Task: estimate the DFT-HSE06 result for V_Si near the SiO2/4H-SiC(1-100) interface (1.9 Å into the 4H-SiC from interface 1, at a site bonded to 4 C) (remark: one site in one model; one charge is only metastable; this method missed its lab check).
Answer: -3/-4 CTL referenced to the 4H-SiC VBM 3.66 eV, -3/-4 charge-transition level with respect to the 4H-SiC CBM, positive below it -0.53 eV, thermodynamic charge-state transition energy (-3/-4) measured from the valence band top of amorphous SiO2 5.82 eV and energy from the -3/-4 transition level up to the amorphous SiO2 CBM 1.66 eV

Q: What does PBE0-D3(BJ)//ωB97X-D3(BJ) give for the gas-phase ion-pair formation e⁻ + Co(CO)(NO)(py) → Co(NO)(py)⁻ (rearranged) + CO⁺ + e⁻ (py: pyridine) (remark: not checked against measurements)?
A: The reaction threshold energy from thermochemistry at 0 K is 14.65 eV.

Task: estimate the r2SCAN+rVV10//rev-vdW-DF2 result for SiH2CH3 adsorbed on Si-terminated NiSi2(111) precovered with 1.7 PF3 per nm² (1.15 nm² cell) (remark: the same calculation in rev-vdW-DF2 missed its lab check on clean surfaces; an adsorbed state may be short-lived).
Answer: formation energy E_f with respect to gaseous CH4, SiH4 and H2 -0.61 eV and shift in adsorption energy vs. the clean surface (positive if weaker) -0.03 eV

Q: What does r2SCAN+rVV10//rev-vdW-DF2 give for the reaction HfF4* + SiH3* → HfF3* + SiH3F* on Si-terminated HfSi(210) (axes b < c < a) (remark: the same calculation in rev-vdW-DF2 missed its lab check)?
A: The ΔE‡ from the separately adsorbed reactants is 1.05 eV.

Q: What does DFT-r2SCAN give for Li segregated at the Σ5 (210)[001] symmetric tilt grain boundary in bcc Mo (one solute atom per 0.89 nm²) (remark: only its sign was checked against measurements)?
A: The Δ(2γ_int) per solute atom in the Rice-Wang model, solute at its most stable site on either fracture surface (negative = embrittling) is -1.94 eV and the ΔW_sep (solute at its lowest-energy fracture-surface site) is -0.35 J m⁻².

Q: What does r2SCAN on HSE06 geometries give for substitutional tellurium paired with interstitial fluorine in Si (charge 0, spin 1/2, about C3v symmetry, nucleus: Si with 3 Si at 2.34 Å and 1 Te at 2.61 Å, with the most spin, mean of 3 alike) (remark: the cell is far too small for this state; sensitive to the k-mesh)?
A: The spin-up minus spin-down electron count in the atom's Voronoi cell is 0.065 electrons.

Q: What does B2GP-PLYP-D3(BJ)//ωB97X-D3(BJ) give for the gas-phase ion-pair formation e⁻ + Mg(EtCp)F → MgF⁺ + EtCp⁻ + e⁻ (remark: not checked against measurements)?
A: The reaction threshold energy from thermochemistry at 0 K is 9.63 eV.

Q: What does ωB97M-V//r2SCAN+rVV10 give for TaCl5 on fluorinated m-ZrO2(-111), surface F density 18.0 × 10¹⁴ cm⁻² (coverage 0.75 per nm², intact) (remark: not checked against measurements; the surface is metastable, as it has a lower form; a bond of the surface opens)?
A: The adsorption energy, defined as E(adsorbate/surface) − E(surface) − E(free adsorbate) is -1.14 eV.

Task: estimate the optB86b-vdW on r2SCAN geometries result for gold interstitial migration in VN (space group P-6m2, hexagonal) (remark: not checked against measurements).
Answer: E_m in the (001) plane 1.33 eV, activation energy for migration in three dimensions 1.47 eV and solution energy at the highest saddle point, relative to bulk Au 16.76 eV

Task: estimate the PBEsol on r2SCAN geometries result for vacancy-mediated migration of nickel in ZrSi2 (space group Cmcm, orthorhombic) (on Si's site, paired with a vacancy of Si, axes c < a < b, rich limits set by the pure elements or spontaneous vacancies, ignoring other compounds) (remark: the same calculation in r2SCAN missed its lab check; diffusion in real samples may be far faster).
Answer: diffusion activation energy at the equilibrium vacancy concentration under Zr-rich conditions 1.35 eV and diffusion activation energy at the equilibrium vacancy concentration under Si-rich conditions 2.49 eV

Q: What does HSE06 on r2SCAN+rVV10 geometries give for Pca2₁ ZrO2:N (3.12% anion-site substitution, 1.56% of O sites vacant for charge compensation) ((111) film at -2% biaxial strain, Zr32O61N2 cell, lowest unconstrained path found for polarization reversal in 32 formula units) (remark: not checked against measurements)?
A: The ferroelectric switching energy barrier is 23.2 meV per formula unit.

Task: estimate the r2SCAN+rVV10//rev-vdW-DF2 result for the reaction Ru(EtCp)2* + H* → Ru(EtCp)* + EtCpH* on Al-terminated RuAl(100) precovered with 13.6 H per nm² (1.61 nm² cell, EtCpH: 1-ethylcyclopentadiene) (remark: the same calculation in rev-vdW-DF2 missed its lab check on clean surfaces' barriers; only an estimate, as no saddle converged; it binds differently on the clean surface; the clean surface's cell may differ in width; the clean surface's value is doubtful).
Answer: change in apparent activation energy relative to the clean surface, both measured from the gas phase -1.77 eV

Task: estimate the LAK on r2SCAN geometries result for an O atom (bonded to 1 In, 2 Ga and 1 Zn; 3.91 Å from the defect) at an O vacancy with one H 3.2 Å away (charge -1; as H on metal; the missing O was bonded to 2 In, 1 Ga and 1 Zn; the metals nearest to the vacant site are Ga at 1.5 Å, In at 1.9 Å, In at 2.1 Å, Ga at 3.7 Å and In at 3.8 Å) in amorphous In-Ga-Zn-O (In:Ga:Zn = 4:1:1) (remark: such values missed their lab check; a learned potential made the glass; it may ionize in a larger cell; metals trap two of the electrons, and in HSE06 such forms are almost never as stable as charge +1; includes a lasting rearrangement of the glass).
Answer: NQCC C_Q for ¹⁷O 2.40 MHz

Q: What does LAK with a full core hole on r2SCAN geometries give for an O atom (neighbours Ga at 1.85 Å (which has 5 O), Zn at 1.88 Å (4 O), Zn at 1.95 Å (4 O)) in amorphous gallium zinc oxide with an atomic Ga:Zn ratio of 2:1 (defect-free, quenched sample 7, 1 eV broadening, energy scale calibrated to ZnO's measured peak) (remark: not checked against measurements; a learned potential made the glass)?
A: The cross section at the 1st of 4 maxima in the O K-edge NEXAFS spectrum is 1.12 Mb, the O K-edge XAS intensity at the top of peak 2 of 4 (as a cross section) is 0.88 Mb, the photoabsorption cross-section σ at the 3rd of 4 O K-edge peaks is 0.54 Mb and the O K-edge XAS peak cross-section (peak 4 of 4) is 0.40 Mb.

Q: What does HSE06 on r2SCAN geometries give for an O atom (bonded to 2 In and 2 Zn; 3.13 Å from the defect) at an O vacancy holding one H (charge +1; as H on metal; the missing O was bonded to 3 In; nearest metals In at 1.7 Å, In at 2.0 Å, In at 3.3 Å, Zn at 3.5 Å and In at 3.6 Å) in amorphous indium zinc oxide with an atomic In:Zn ratio of 2:1 (remark: such values missed their lab check; a learned potential made the glass; includes a lasting rearrangement of the glass)?
A: The NQCC C_Q for ¹⁷O is -2.45 MHz.

Task: estimate the LAK on r2SCAN geometries result for a Ga atom (bonded to 4 O; 3.38 Å from the defect) at an O vacancy (charge 0; the missing O was bonded to 1 In, 1 Ga and 1 Zn; nearest metals Ga at 1.7 Å, Zn at 1.7 Å, In at 2.2 Å, In at 3.0 Å and Zn at 3.3 Å) in amorphous In-Ga-Zn oxide (In:Ga:Zn = 2:1:3) (remark: such values missed their lab check; a learned potential made the glass).
Answer: ⁷¹Ga quadrupole coupling C_Q (eQV_zz/h) 18.6 MHz